We ran HSE06 hybrid DFT on ordered PdAl0.25Ga0.75 (Im-3m) (remark: doubtful) and found that its mixing enthalpy with respect to Pm-3m PdAl and Pm-3m PdGa is 5.263 meV atom⁻¹.